Computed values

Sc5CN4 (I4/m)
functional: r2SCAN
imaginary part of the dielectric constant due to interband transitions at 3 eV: 5.4
imaginary part of the dielectric constant due to interband transitions at 5 eV: 5.1

Sc2Pd3Ag3 (P63/mmc)
functional: r2SCAN
imaginary part of the dielectric constant due to interband transitions at 0.5 eV: 62
imaginary part of the dielectric constant due to interband transitions at 0.75 eV: 45
imaginary part of the dielectric constant due to interband transitions at 1 eV: 29
imaginary part of the dielectric constant due to interband transitions at 1.25 eV: 28
imaginary part of the dielectric constant due to interband transitions at 1.5 eV: 27
imaginary part of the dielectric constant due to interband transitions at 2 eV: 28

HfZr2Pd9 (P4/mmm)
functional: r2SCAN
imaginary part of the dielectric constant due to interband transitions at 3 eV: 21
imaginary part of the dielectric constant due to interband transitions at 5 eV: 8.2

Y5MgAl4 (P4/mmm)
functional: r2SCAN
imaginary part of the dielectric constant due to interband transitions at 0.5 eV: 16
imaginary part of the dielectric constant due to interband transitions at 0.75 eV: 13
imaginary part of the dielectric constant due to interband transitions at 1 eV: 23
imaginary part of the dielectric constant due to interband transitions at 1.25 eV: 30
imaginary part of the dielectric constant due to interband transitions at 1.5 eV: 40
imaginary part of the dielectric constant due to interband transitions at 2 eV: 27

Ca2Ni4ZnAs3 (P-4m2)
functional: r2SCAN
imaginary part of the dielectric constant due to interband transitions at 0.5 eV: 58
imaginary part of the dielectric constant due to interband transitions at 0.75 eV: 29
imaginary part of the dielectric constant due to interband transitions at 1 eV: 22
imaginary part of the dielectric constant due to interband transitions at 1.25 eV: 20
imaginary part of the dielectric constant due to interband transitions at 1.5 eV: 16
imaginary part of the dielectric constant due to interband transitions at 2 eV: 14

BaZnAsO (P-3m1)
functional: r2SCAN
imaginary part of the dielectric constant due to interband transitions at 0.5 eV: 0.26
imaginary part of the dielectric constant due to interband transitions at 0.75 eV: 0.18
imaginary part of the dielectric constant due to interband transitions at 1 eV: 0.21
imaginary part of the dielectric constant due to interband transitions at 1.25 eV: 0.19
imaginary part of the dielectric constant due to interband transitions at 1.5 eV: 1.0
imaginary part of the dielectric constant due to interband transitions at 2 eV: 3.0

LaMg4Co (Pmma)
functional: r2SCAN
imaginary part of the dielectric constant due to interband transitions at 3 eV: 11
imaginary part of the dielectric constant due to interband transitions at 5 eV: 3.7

PtAu2Zn3 (P4/mmm)
functional: r2SCAN
imaginary part of the dielectric constant due to interband transitions at 0.5 eV: 105
imaginary part of the dielectric constant due to interband transitions at 0.75 eV: 46
imaginary part of the dielectric constant due to interband transitions at 1 eV: 22
imaginary part of the dielectric constant due to interband transitions at 1.25 eV: 16
imaginary part of the dielectric constant due to interband transitions at 1.5 eV: 8.3
imaginary part of the dielectric constant due to interband transitions at 2 eV: 5.7

La3Zn2Al7 (R-3m)
functional: r2SCAN
imaginary part of the dielectric constant due to interband transitions at 0.5 eV: 86
imaginary part of the dielectric constant due to interband transitions at 0.75 eV: 60
imaginary part of the dielectric constant due to interband transitions at 1 eV: 54
imaginary part of the dielectric constant due to interband transitions at 1.25 eV: 49
imaginary part of the dielectric constant due to interband transitions at 1.5 eV: 41
imaginary part of the dielectric constant due to interband transitions at 2 eV: 33

Ca5Au2 (C2/c)
functional: r2SCAN
imaginary part of the dielectric constant due to interband transitions at 0.5 eV: 78
imaginary part of the dielectric constant due to interband transitions at 0.75 eV: 38
imaginary part of the dielectric constant due to interband transitions at 1 eV: 23
imaginary part of the dielectric constant due to interband transitions at 1.25 eV: 18
imaginary part of the dielectric constant due to interband transitions at 1.5 eV: 14
imaginary part of the dielectric constant due to interband transitions at 2 eV: 9.0

Ti2NiZn (P4mm)
functional: r2SCAN
imaginary part of the dielectric constant due to interband transitions at 3 eV: 19
imaginary part of the dielectric constant due to interband transitions at 5 eV: 8.6

SrPtAuBi2 (P2_1/m)
functional: r2SCAN+rVV10
imaginary part of the dielectric constant due to interband transitions at 0.5 eV: 84
imaginary part of the dielectric constant due to interband transitions at 0.75 eV: 45
imaginary part of the dielectric constant due to interband transitions at 1 eV: 25
imaginary part of the dielectric constant due to interband transitions at 1.25 eV: 18
imaginary part of the dielectric constant due to interband transitions at 1.5 eV: 14
imaginary part of the dielectric constant due to interband transitions at 2 eV: 17

Y6RhPd2 (Immm)
functional: r2SCAN
imaginary part of the dielectric constant due to interband transitions at 3 eV: 9.9
imaginary part of the dielectric constant due to interband transitions at 5 eV: 6.3

Y6Mg23S (Fm-3m)
functional: r2SCAN
imaginary part of the dielectric constant due to interband transitions at 3 eV: 7.6
imaginary part of the dielectric constant due to interband transitions at 5 eV: 2.8

Pd5Cu2Bi (I4/mmm)
functional: r2SCAN
imaginary part of the dielectric constant due to interband transitions at 0.5 eV: 56
imaginary part of the dielectric constant due to interband transitions at 0.75 eV: 49
imaginary part of the dielectric constant due to interband transitions at 1 eV: 55
imaginary part of the dielectric constant due to interband transitions at 1.25 eV: 41
imaginary part of the dielectric constant due to interband transitions at 1.5 eV: 30
imaginary part of the dielectric constant due to interband transitions at 2 eV: 24

ScRuRhSi (F-43m)
functional: r2SCAN
imaginary part of the dielectric constant due to interband transitions at 3 eV: 12
imaginary part of the dielectric constant due to interband transitions at 5 eV: 20

TaNbWMn (F-43m)
functional: r2SCAN
imaginary part of the dielectric constant due to interband transitions at 0.5 eV: 59
imaginary part of the dielectric constant due to interband transitions at 0.75 eV: 45
imaginary part of the dielectric constant due to interband transitions at 1 eV: 39
imaginary part of the dielectric constant due to interband transitions at 1.25 eV: 38
imaginary part of the dielectric constant due to interband transitions at 1.5 eV: 29
imaginary part of the dielectric constant due to interband transitions at 2 eV: 27

ScTe5 (Cmcm)
functional: r2SCAN+rVV10
imaginary part of the dielectric constant due to interband transitions at 3 eV: 6.1
imaginary part of the dielectric constant due to interband transitions at 5 eV: 6.1

BaCaN (R3m)
functional: r2SCAN+rVV10
imaginary part of the dielectric constant due to interband transitions at 0.5 eV: 0.04
imaginary part of the dielectric constant due to interband transitions at 0.75 eV: 1.2
imaginary part of the dielectric constant due to interband transitions at 1 eV: 2.5
imaginary part of the dielectric constant due to interband transitions at 1.25 eV: 2.5
imaginary part of the dielectric constant due to interband transitions at 1.5 eV: 1.7
imaginary part of the dielectric constant due to interband transitions at 2 eV: 2.5

Ag6Au5Sb (Immm)
functional: r2SCAN
imaginary part of the dielectric constant due to interband transitions at 3 eV: 6.0
imaginary part of the dielectric constant due to interband transitions at 5 eV: 4.2

LaInGe (P3m1)
functional: r2SCAN
imaginary part of the dielectric constant due to interband transitions at 3 eV: 19
imaginary part of the dielectric constant due to interband transitions at 5 eV: 8.1

Ba2Pd6ZnB (R-3m)
functional: r2SCAN
imaginary part of the dielectric constant due to interband transitions at 3 eV: 11
imaginary part of the dielectric constant due to interband transitions at 5 eV: 5.6

YNi2Sn2 (P4/nmm)
functional: r2SCAN
imaginary part of the dielectric constant due to interband transitions at 0.5 eV: 49
imaginary part of the dielectric constant due to interband transitions at 0.75 eV: 31
imaginary part of the dielectric constant due to interband transitions at 1 eV: 20
imaginary part of the dielectric constant due to interband transitions at 1.25 eV: 17
imaginary part of the dielectric constant due to interband transitions at 1.5 eV: 15
imaginary part of the dielectric constant due to interband transitions at 2 eV: 11

Ti3Ni2Cu3 (P-62m)
functional: r2SCAN
imaginary part of the dielectric constant due to interband transitions at 0.5 eV: 58
imaginary part of the dielectric constant due to interband transitions at 0.75 eV: 49
imaginary part of the dielectric constant due to interband transitions at 1 eV: 52
imaginary part of the dielectric constant due to interband transitions at 1.25 eV: 32
imaginary part of the dielectric constant due to interband transitions at 1.5 eV: 31
imaginary part of the dielectric constant due to interband transitions at 2 eV: 22

Mg3PtAg (Cmcm)
functional: r2SCAN
imaginary part of the dielectric constant due to interband transitions at 3 eV: 6.6
imaginary part of the dielectric constant due to interband transitions at 5 eV: 2.5

CaGa2Bi2 (R-3m)
functional: r2SCAN+rVV10
imaginary part of the dielectric constant due to interband transitions at 3 eV: 21
imaginary part of the dielectric constant due to interband transitions at 5 eV: 7.0

ScCu2Sn2 (I4/mmm)
functional: r2SCAN
imaginary part of the dielectric constant due to interband transitions at 0.5 eV: 30
imaginary part of the dielectric constant due to interband transitions at 0.75 eV: 47
imaginary part of the dielectric constant due to interband transitions at 1 eV: 34
imaginary part of the dielectric constant due to interband transitions at 1.25 eV: 28
imaginary part of the dielectric constant due to interband transitions at 1.5 eV: 29
imaginary part of the dielectric constant due to interband transitions at 2 eV: 19

TaNbV2Ni2 (Amm2)
functional: r2SCAN
imaginary part of the dielectric constant due to interband transitions at 0.5 eV: 130
imaginary part of the dielectric constant due to interband transitions at 0.75 eV: 78
imaginary part of the dielectric constant due to interband transitions at 1 eV: 60
imaginary part of the dielectric constant due to interband transitions at 1.25 eV: 44
imaginary part of the dielectric constant due to interband transitions at 1.5 eV: 42
imaginary part of the dielectric constant due to interband transitions at 2 eV: 28

ScMg2Au (P4mm)
functional: r2SCAN
imaginary part of the dielectric constant due to interband transitions at 3 eV: 12
imaginary part of the dielectric constant due to interband transitions at 5 eV: 3.7

Ti2SnS4 (C2/m)
functional: r2SCAN
imaginary part of the dielectric constant due to interband transitions at 0.5 eV: 24
imaginary part of the dielectric constant due to interband transitions at 0.75 eV: 14
imaginary part of the dielectric constant due to interband transitions at 1 eV: 12
imaginary part of the dielectric constant due to interband transitions at 1.25 eV: 9.1
imaginary part of the dielectric constant due to interband transitions at 1.5 eV: 10
imaginary part of the dielectric constant due to interband transitions at 2 eV: 10

SrCaN (R3m)
functional: r2SCAN+rVV10
imaginary part of the dielectric constant due to interband transitions at 3 eV: 5.8
imaginary part of the dielectric constant due to interband transitions at 5 eV: 3.5

EuPdTl2 (Cmcm)
functional: r2SCAN
imaginary part of the dielectric constant due to interband transitions at 0.5 eV: 71
imaginary part of the dielectric constant due to interband transitions at 0.75 eV: 48
imaginary part of the dielectric constant due to interband transitions at 1 eV: 37
imaginary part of the dielectric constant due to interband transitions at 1.25 eV: 31
imaginary part of the dielectric constant due to interband transitions at 1.5 eV: 20
imaginary part of the dielectric constant due to interband transitions at 2 eV: 18